Simulation summary

formula  space group  theory  density [g/cm³]  energy above competing phases [meV/atom]  cohesive energy [eV/atom]
ThTa$_2$O$_7$  C2/m, monoclinic  r²SCAN  9.37  -18  7.61